r2SCAN run on Ba2Mg3F10 [C2/m] finished: volume = 13.2 Å³/atom
r²SCAN+rVV10 run on OsHfN4 [Cmcm, No. 63] finished: volume = 14.1 Å³/atom
r2SCAN run on ZrSiN(001) surface [P4/nmm, No. 129] finished: surface energy = 0.38 J/m2
r2SCAN run on ordered Cu2TeBr0.5Cl0.5 [I-42m, No. 121] finished: bulk modulus = 49 GPa
HSE06 run on MgLu2GeO6 [P21/c, No. 14] finished: theoretical least direct gap = 6.56 eV, density = 8.46 g/cm³, energy above competing phases = 26 meV/atom
HSE06 run on ordered Ba0.75Sr0.25ThO3 [R3c, No. 161] finished: theoretical band gap = 5.17 eV
r2SCAN run on Li2Sr4MgZn3Ga2N8 [P1] finished: energy of formation = -0.65 eV/atom
r2SCAN run on CuY [Pm-3m, No. 221] finished: net moment = 0.00 μB/atom
r2SCAN run on Al3NdC3 [P63/mmc, No. 194] finished: volume = 13.2 Å³/atom
r2SCAN run on Ru7AlInPr16Na7O48 [P-1, No. 2] (remark: 4f levels left out) finished: theoretical band gap = 1.31 eV
r²SCAN+rVV10 run on Bi4Pb3Pd3 [I422, No. 97] finished: volume = 24.6 Å³/atom
r²SCANh run on BiAg16B15O32 [P1, No. 1] finished: volume = 14.6 Å³/atom
r²SCAN+rVV10 run on Al2Ir4Ta3Sb3 [P-43m, No. 215] finished: volume = 19.1 Å³/atom
the study of a defect (r²SCAN+rVV10, against HSE06's band edges) run on wurtz-stannite CdLi2SiS4, sulfur-site phosphorus finished: defect's formation energy in mid-gap, under the growth that favours it = 1.46 eV
r2SCAN run on Pd5Al4Sn2 [P-3m1] finished: energy of formation = -0.67 eV/atom
r²SCANh run on Li7BiTe2 [I4/mmm] finished: volume = 21.2 Å³/atom
r2SCAN run on Cu2TiAl [Fm-3m], (110) surface finished: surface energy = 1.96 J/m2
r²SCAN+rVV10 run on InHf3S6 [R-3] finished: bulk modulus = 33 GPa
r²SCAN+rVV10 run on Li2Pd2In [P-3m1] finished: shear modulus = 17 GPa, Young's modulus = 45 GPa
r²SCAN+rVV10 run on Cs2MgCd2Te4 [Ibam] finished: shear modulus = 11 GPa, Young's modulus = 27 GPa
r2SCAN run on Pt3Te2 [R32] finished: net moment = 0.00 μB/atom
r²SCAN+rVV10 run on SbSe2 [C2/m, No. 12] finished: theoretical band gap = 0.41 eV
r²SCAN+U ΔSCF, scaled to measurement run on LaAlBr6 [P-1] finished: estimated energy of Ce³⁺'s lowest 4f-5d absorption = 3.55 eV
r2SCAN run on TaRhPb2O6 [Fm-3m, No. 225] finished: volume = 12.8 Å³/atom